Simulation summary

VRh3 in Pm-3m
functional: HSE12
DOS within ~0.4 eV of E_F: 0.359 states/eV per atom

Ca2PdCuAl4 in Amm2, (010) face, t_film = 8.3 Å
functional: HISS
DOS within ~0.2 eV of E_F: 0.447 states/eV per atom

ZrTa5C6 in Cmmm, (010) face, t_film = 20.1 Å
functional: GGA-PBEsol
DOS within ~0.2 eV of E_F: 0.321 states/eV per atom

ordered Cd0.5Zn0.5S in I-42d, (110) face, t_film = 4.0 Å
functional: r²SCAN
ionization potential: 6.32 eV

PbCd5S3Te3 in Cm, neutral sulfur vacancy (V(S)) (site 2 of 3), supercell size: 36 atoms
functional: HSE
calculated largest gap near E_F: 1.657 eV
calculated energy gap between occupied and unoccupied states: 1.657 eV

ilmenite-type magnesium metagermanate in R-3, molybdenum dopant on a magnesium site (Mo(Mg)), sublattice concentration 1/8
functional: PBEsol+U
remark: doubtful: the moment doesn't fit the electron count, so bands are partly filled on this k-mesh
net μ_spin per cell: 2.518 Bohr magnetons
largest atomic spin magnetic moment: 2.485 Bohr magnetons

UHg2 in P6/mmm, (11-20) surface, 12.7 Å film
functional: LDA
remark: doubtful: it includes the strain energy of another functional's geometry
γ_surf: 1.21 J/m²

FeNi5P in P4/mmm, manganese dopant on an iron site (Mn(Fe)), sublattice concentration 1/4
functional: GGA-PBEsol
DOS within ~0.4 eV of E_F: 0.624 states/eV per atom
spin polarisation in the vicinity of the Fermi level: -17.15 %
net μ_spin per cell: 18.63 Bohr magnetons
largest atomic spin magnetic moment: 3.423 Bohr magnetons